DFT (PBEsol) run on cobalt zinc oxide (CoZn5O6) [#156], +2% equibiaxial strain in (0001) finished: calculated band-gap energy = 0.00 eV
HSE06@PBE run on Ga3Al4PAs6 [#8], -2% equibiaxial strain in (100) finished: calculated band-gap energy = 1.85 eV
DFT (PBE) run on potassium scandium titanium oxide (KScTi2O6) [#225] finished: K_0 = 178 GPa
DFT (PBE) run on Y2C2N4O [#15], +0.5% equibiaxial strain in (001) finished: E_strain = 0.306 meV/atom, mean in-plane normal stress in the tension-positive convention = 0.994 GPa